Calculated properties

We ran r2SCAN on Zr₅Ni₂Al (space group I4/mmm, #139) and found that its quadrupole coupling size (Al) is 0.638 MHz and its highest NQR line (Al) is 0.191 MHz.

When Sr₂Mg₄GaSn₃ (space group P4̄m2, #115) is calculated with r2SCAN, the quadrupole coupling size (Ga) is 43.8 MHz and the highest NQR line (Ga) is 21.9 MHz.